Relaxed structures from a DFT study of an extra S atom in amorphous MoN

They can include metastable forms, forms that only their symmetry keeps from distorting, and reference structures, such as a clean host or a free molecule. Many lattices were held, and may come from another functional. Learned potentials proposed many of the starting structures, and made any amorphous part.

A cell of the glass after its guest was taken out (56 Mo and 56 N atoms), relaxed in r2SCAN:
112
Lattice="10.7086 -0.1 0.0716 -0.1026 10.9408 0.0457 0.0728 0.0452 10.838" pbc="T T T"
Mo 4.963 2.825 0.067
Mo 5.596 8.132 0.097
Mo 0.023 10.441 0.357
N 1.698 2.567 0.462
Mo 2.906 4.166 0.541
Mo 10.385 5.233 0.742
N 2.064 10.796 0.753
Mo 7.923 2.86 0.926
Mo 1.95 6.982 0.855
N 3.697 8.212 1.045
N 6.395 1.382 1.1
Mo 10.51 2.071 1.069
Mo 7.903 10.866 1.2
N 8.498 4.757 1.532
N 6.229 6.51 1.496
N 6.173 9.6 1.626
Mo 7.633 8.115 1.746
N 3.996 2.85 1.883
N 3.225 5.727 1.94
Mo 2.507 1.382 2.021
N 0.369 3.974 1.988
Mo 10.194 8.055 2.094
N 8.84 1.518 2.246
N 0.501 6.453 2.224
Mo 2.722 9.404 2.416
N 0.649 9.669 2.586
Mo 4.668 6.969 2.713
N 8.687 9.661 2.747
N 4.047 0.115 2.766
N 6.709 3.405 2.765
Mo 6.987 5.3 3.019
Mo 10.287 0.207 3.082
Mo 5.425 1.817 3.083
N 8.608 6.877 3.059
Mo 9.737 5.073 3.236
Mo 3.92 4.304 3.363
Mo 2.167 6.66 3.622
N 1.384 1.04 3.688
Mo 0.941 3.104 3.674
Mo 5.315 9.729 3.708
Mo 7.867 2.13 3.94
N 6.676 0.415 4.036
N 9.592 3.283 4.138
N 2.112 4.639 4.296
N 6.571 8.258 4.449
N 4.079 6.559 4.609
Mo 1.017 9.095 4.562
Mo 3.127 0.383 4.659
Mo 7.994 9.874 4.717
N 5.033 3.109 4.833
N 9.237 0.67 4.907
Mo 3.554 8.435 5.046
N 7.128 5.288 5.06
N 9.76 5.823 5.133
Mo 8.207 7.293 5.137
N 9.691 8.721 5.166
Mo 3.116 3.224 5.532
Mo 5.21 5.163 5.488
N 1.47 7.33 5.637
Mo 0.372 0.904 5.653
Mo 8.569 4.001 5.668
Mo 0.772 5.411 5.688
Mo 5.886 1.186 5.766
N 1.14 2.687 5.779
N 7.422 2.363 5.975
N 1.559 10.376 6.048
Mo 5.975 8.898 6.342
N 3.912 1.239 6.412
Mo 8.532 0.585 6.941
N 3.972 9.152 6.944
N 3.845 4.494 7.005
N 5.484 6.774 7.051
N 8.386 6.914 7.078
Mo 9.026 8.972 7.12
Mo 2.013 8.544 7.229
N 6.29 10.72 7.274
Mo 0.382 3.457 7.489
N 10.31 1.386 7.62
N 9.073 3.728 7.685
N 0.427 5.588 7.72
Mo 4.436 0.055 8.047
N 5.967 3.194 8.048
N 0.056 8.726 7.99
Mo 4.043 2.637 8.149
Mo 0.512 10.717 8.095
Mo 5.493 5.132 8.3
Mo 9.062 5.592 8.3
N 2.658 6.802 8.255
Mo 2.283 4.822 8.407
Mo 7.029 7.5 8.42
N 1.941 2.671 8.504
Mo 4.34 7.804 8.495
N 7.839 1.353 8.722
N 2.365 10.544 8.709
Mo 7.573 3.39 9.055
Mo 0.874 7.132 9.236
Mo 7.202 10.297 9.157
Mo 9.672 1.167 9.588
N 4.064 4.227 9.629
N 4.533 1.274 9.727
N 5.663 6.561 9.71
N 4.441 9.435 9.694
Mo 2.469 1.347 9.894
N 9.487 6.29 10.079
N 1.52 5.368 10.37
Mo 2.522 9.231 10.405
N 8.88 10.346 10.372
Mo 9.031 8.299 10.519
Mo 7.444 5.872 10.686
N 6.576 4.035 10.8
N 0.493 8.436 10.843
Mo 5.56 10.789 10.798

A cell of the glass after its guest was taken out (56 Mo and 56 N atoms), relaxed in r2SCAN:
112
Lattice="10.7086 -0.1 0.0716 -0.1026 10.9408 0.0457 0.0728 0.0452 10.838" pbc="T T T"
Mo 0.01 10.419 0.391
N 1.686 2.497 0.461
Mo 2.915 4.097 0.484
Mo 10.353 4.809 0.605
N 2.061 10.751 0.716
Mo 1.851 6.866 0.812
Mo 7.789 2.754 0.949
N 3.607 8.066 0.973
N 6.29 1.312 1.139
Mo 10.458 2.063 1.093
Mo 7.875 10.868 1.171
N 6.179 6.465 1.406
N 8.456 4.771 1.519
N 6.125 9.595 1.584
Mo 7.573 8.101 1.737
N 4.006 2.793 1.751
N 3.124 5.62 1.925
Mo 2.49 1.36 2.022
N 0.372 3.915 2.053
N 0.34 6.391 2.088
Mo 10.175 8.062 2.069
N 8.832 1.501 2.299
Mo 2.645 9.333 2.374
N 0.589 9.675 2.55
Mo 4.579 6.867 2.569
N 3.969 0.043 2.688
N 6.637 3.352 2.749
N 8.648 9.658 2.698
Mo 6.923 5.3 2.963
Mo 5.276 1.782 3.068
N 8.503 6.87 3.091
Mo 10.264 0.187 3.16
Mo 9.673 5.049 3.193
Mo 3.817 4.167 3.323
Mo 5.391 9.896 3.507
Mo 2.103 6.693 3.615
N 1.416 0.963 3.731
Mo 0.935 3 3.689
Mo 7.873 2.253 3.937
N 6.694 0.539 4.038
N 9.615 3.302 4.192
N 2.047 4.606 4.327
N 3.956 6.526 4.493
Mo 1.074 8.979 4.516
Mo 3.128 0.216 4.681
Mo 7.995 9.901 4.658
N 5 3.096 4.827
N 6.339 8.495 4.841
N 9.223 0.677 4.941
N 7.071 5.339 5.009
Mo 4.103 8.433 5.013
N 9.704 5.833 5.066
Mo 8.11 7.331 5.133
N 9.686 8.713 5.063
Mo 5.157 5.18 5.427
Mo 3.068 3.192 5.555
Mo 0.711 5.407 5.648
Mo 0.369 0.794 5.668
Mo 8.529 4.081 5.661
N 1.394 7.259 5.655
Mo 5.808 1.263 5.76
N 1.144 2.563 5.792
N 7.435 2.396 5.968
N 1.564 10.27 6.056
N 3.86 1.22 6.416
Mo 6.162 9.374 6.697
Mo 8.374 0.638 6.917
N 3.999 9.169 6.913
N 3.894 4.459 6.964
N 5.426 6.647 7.004
N 8.473 6.944 7.048
Mo 9.161 8.992 6.999
Mo 2.03 8.499 7.137
Mo 0.385 3.4 7.452
N 6.511 0.28 7.569
N 10.218 1.32 7.617
N 9.095 3.788 7.647
N 0.469 5.531 7.679
Mo 4.387 10.891 8.018
Mo 4.078 2.636 8.117
N 0.086 8.667 8.05
Mo 0.488 10.675 8.143
N 6.062 3.032 8.207
Mo 5.511 5.088 8.266
Mo 9.162 5.656 8.292
N 2.665 6.748 8.251
Mo 7.026 7.59 8.29
Mo 2.317 4.749 8.382
Mo 4.323 7.769 8.41
N 1.939 2.607 8.49
N 2.342 10.544 8.715
Mo 7.664 3.393 9.088
Mo 0.873 7.09 9.178
Mo 7.287 10.274 9.235
Mo 9.527 1.298 9.534
N 4.083 4.225 9.578
N 5.688 6.59 9.573
N 4.51 1.228 9.671
N 4.418 9.388 9.655
Mo 2.485 1.341 9.893
N 9.454 6.275 10.164
N 1.462 5.234 10.289
N 8.953 10.392 10.328
N 9.486 3.164 10.424
Mo 2.504 9.165 10.378
Mo 9.055 8.305 10.502
Mo 7.416 5.972 10.644
Mo 5.547 10.76 10.738
Mo 5.104 2.847 10.807
N 6.641 4.1 10.771
Mo 5.61 8.126 10.901
N 0.453 8.373 10.867

A cell of the glass after its guest was taken out (56 Mo and 56 N atoms), relaxed in r2SCAN:
112
Lattice="10.7086 -0.1 0.0716 -0.1026 10.9408 0.0457 0.0728 0.0452 10.838" pbc="T T T"
Mo 0.015 10.505 0.225
N 1.68 2.498 0.465
Mo 2.912 4.086 0.49
Mo 10.362 4.84 0.595
N 2.025 10.738 0.74
Mo 1.851 6.869 0.809
Mo 7.787 2.759 0.956
N 3.603 8.077 0.991
Mo 7.984 -0.068 1.101
N 6.29 1.307 1.143
Mo 10.453 2.073 1.098
N 6.202 6.491 1.425
N 8.449 4.774 1.526
N 6.132 9.581 1.6
Mo 7.598 8.112 1.706
N 4.002 2.792 1.771
N 3.12 5.627 1.918
Mo 2.488 1.356 2.021
N 0.376 3.936 2.045
Mo 10.231 8.12 2.048
N 0.341 6.417 2.076
N 8.828 1.491 2.287
Mo 2.652 9.32 2.397
Mo 4.579 6.839 2.588
N 3.971 0.037 2.681
N 0.63 9.664 2.659
N 8.676 9.675 2.672
N 6.645 3.339 2.756
Mo 6.905 5.278 2.962
Mo 10.294 0.201 3.144
Mo 5.284 1.772 3.069
N 8.526 6.9 3.064
Mo 9.675 5.078 3.178
Mo 3.811 4.179 3.326
Mo 5.377 9.91 3.548
Mo 2.102 6.689 3.628
N 1.436 0.98 3.744
Mo 0.928 3.005 3.685
Mo 7.884 2.241 3.947
N 6.713 0.531 4.037
N 9.61 3.32 4.171
N 2.043 4.607 4.332
N 3.946 6.523 4.512
Mo 1.087 8.971 4.569
Mo 8.01 9.869 4.639
Mo 3.14 0.206 4.696
N 4.988 3.103 4.835
N 6.364 8.456 4.802
N 9.243 0.672 4.899
N 7.08 5.364 4.998
Mo 4.089 8.434 5.03
N 9.715 5.844 5.053
Mo 8.132 7.322 5.126
N 9.708 8.711 5.071
Mo 5.163 5.175 5.414
Mo 3.055 3.19 5.562
Mo 0.372 0.789 5.671
Mo 5.813 1.302 5.733
Mo 8.542 4.089 5.655
Mo 0.709 5.39 5.661
N 1.39 7.239 5.674
N 1.132 2.562 5.799
N 7.428 2.437 5.962
N 1.579 10.278 6.084
N 3.867 1.228 6.425
Mo 6.171 9.339 6.661
Mo 8.348 0.561 6.838
N 4.003 9.16 6.925
N 3.887 4.458 6.964
N 5.423 6.636 7.009
N 8.448 6.905 7.045
Mo 9.175 8.96 7.003
Mo 2.031 8.487 7.161
N 6.504 0.253 7.523
Mo 0.372 3.379 7.462
N 10.182 1.284 7.604
N 9.081 3.782 7.651
N 0.467 5.508 7.691
Mo 4.391 10.884 8.021
Mo 4.08 2.637 8.118
N 0.086 8.659 8.065
Mo 0.495 10.668 8.14
N 6.067 3.035 8.201
Mo 5.497 5.08 8.272
Mo 9.163 5.649 8.301
N 2.66 6.737 8.259
Mo 7.023 7.577 8.292
Mo 2.314 4.734 8.375
Mo 4.32 7.754 8.42
N 1.933 2.595 8.508
N 2.349 10.543 8.719
Mo 7.649 3.422 9.116
Mo 0.867 7.077 9.197
Mo 7.237 10.263 9.215
Mo 9.516 1.336 9.518
N 4.077 4.217 9.584
N 5.684 6.585 9.584
N 4.519 1.224 9.667
N 4.407 9.383 9.659
Mo 2.499 1.336 9.914
N 9.463 6.296 10.174
N 1.481 5.232 10.301
N 8.888 10.43 10.275
N 9.474 3.176 10.427
Mo 2.496 9.171 10.384
Mo 9.049 8.338 10.466
Mo 7.423 5.971 10.647
Mo 5.095 2.84 10.82
N 6.616 4.108 10.805
Mo 5.533 10.754 10.751
Mo 5.598 8.125 10.905
N 0.432 8.424 10.869
